Computed values

Compound, Symmetry, Case, experiment, Theory, Calculated bandgap [eV]
monoclinic HfO₂, -, -, band gap 5.7 eV (monoclinic), DD-r2SCANH, 6.47
MgBeGe2P4, I-4, -2% biaxial strain in the (110) plane, -, PBEsol, 0.84
SrBa₂As₂, "P3̄m1, No. 164", "+1.5% (0001) biaxial strain, out-of-plane dimension fixed", -, HSE06, 0.94
B₃P₂Sb, "P3m1, No. 156", -1% biaxial strain parallel to (0001), -, HSE06, 0.72
ordered Nb₂W₀.₅Mo₀.₅, "P3̄m1, No. 164", -, -, PBEsol, 0.00
Al₂B₄N₃P₃, "C222, No. 21", -, -, PBEsol, 0.25
ZrGeSb, P4/nmm, "+2% uniaxial strain along [001], other dimensions held", -, r2SCAN+SOC, 0.00
La3CuSnSe7, P63, -, -, TASK, 1.94
Li₃As, "Fm3̄m, No. 225", -, -, PBEsol, 1.18
HfPb₂OS₃, "Immm, No. 71", -, -, HSE06, 1.40
AuLiP₂, "C2/m, No. 12", -, -, HSE06, 0.79
Fe₄Y₂Si₃Ge, "Amm2, No. 38", +1.2% biaxial strain parallel to (001), -, r2SCAN, 0.00